Q: What does transition-state theory on rev-vdW-DF2//r2SCAN+rVV10 give for the reaction HfCp(OMe)3 → C8H13HfO3* + H* (by C-H scission; HfCp(OMe)3 = (cyclopentadienyl)trimethoxohafnium) at a full inhibitor layer of aniline (bound by aniline → C6H6N* + ½ H2; 2.7 per nm²), less one molecule per cell, on clean (110) surface of tungsten (A = 1.48 nm², P = 10 Pa) (remark: not checked against measurements; from a constrained structure, not a true saddle; other bonds change too; with estimated vibrations)?
A: The log10(net TOF / s⁻¹) at 150 °C, without competing reactions is 4.1, the log10(net TOF / s⁻¹) at 250 °C, without competing reactions is 2.8 and the log10(net TOF / s⁻¹) at 350 °C, without competing reactions is 1.2.

Q: What does rev-vdW-DF2//r2SCAN+rVV10 give for the reaction C6H6O3P* + H* → PhPO3H2 at a full inhibitor layer of phenylphosphonic acid (bound by PhPO3H2 + OH* → PC6H6O3* + H2O; 3.4 per nm²) on a-SiO$_{2}$ (4.1 OH/nm²) (A = 1.45 nm² per cell) (remark: r2SCAN+rVV10 missed its lab check on layers' densities and losses; one patch of a glass that a learned potential made; the saddle may be that of another motion; the slab has a lower form)?
A: The reaction barrier is 2.21 eV.

Q: What does transition-state theory on r2SCAN+rVV10 give for the reaction C4H9S* + H* → BuSH at a full inhibitor layer of butanethiol (bound by BuSH + NH2* → C4H9S* + NH3; 3.8 per nm²) on aminated (001) facet of monoclinic HfO$_{2}$ with bridge sites occupied by NH$_{2}$ at 3.8 groups/nm² and OH at 3.8 groups/nm² (A = 1.06 nm² per cell) (remark: this method missed its lab check on layers' densities and losses; a lower path may exist; the slab has a lower form)?
A: The Arrhenius E$_{a}$,fwd at 250 °C is 0.99 eV, the forward Arrhenius parameter lg(A/s⁻¹) at 250 °C is 13.7, the base-10 logarithm of the forward rate constant in s⁻¹ at 250 °C is 4.2 and the log10 of the reverse rate constant in s⁻¹ at 250 °C is 8.3.

Q: What does transition-state theory on r2SCAN+rVV10 give for the reaction Mo(CO)6 → Mo(CO)5* + CO* at a full inhibitor layer of 2,2,6,6-tetramethyl-3,5-heptanedione (enol) (bound by Hthd → C11H19O2* + ½ H2; 1.7 per nm²) on clean (100) surface of TiN (A = 1.78 nm², P = 10 Pa) (remark: not checked against measurements; an unconfirmed saddle; with estimated vibrations)?
A: The log10 of the reverse rate constant in s⁻¹ at 250 °C is 10.6.

Task: estimate the r2SCAN+rVV10 result for the reaction CCTBA → Co2(CO)5(C6H10)* + CO* (CCTBA = dicobalt hexacarbonyl tert-butylacetylene) at a full inhibitor layer of aniline (bound by aniline → C6H6N* + ½ H2; 5.4 per nm²) on bare Cu(111) (1.48 nm² cell) (remark: not checked against measurements; a structure isn't fully relaxed; a surface atom is drawn up, over an unknown barrier; from a constrained structure, not a true saddle; its electronic state is in doubt).
Answer: transition-state level, with the zero of energy at the separated reactants 1.45 eV and activation barrier relative to the adsorbed state 2.12 eV

Q: What does transition-state theory on rev-vdW-DF2//r2SCAN+rVV10 give for tricarbonyl(trimethylenemethane)ruthenium adsorbed on a full inhibitor layer of 1-octanethiol (bound by OctSH → C8H17S* + ½ H2; 5.7 per nm²) on clean (0001) surface of ruthenium (A = 1.57 nm², P = 10 Pa) (remark: not checked against measurements; with estimated vibrations)?
A: The lg θ$_{eq}$ for molecular adsorption at 250 °C, with no reactions considered is -12.0.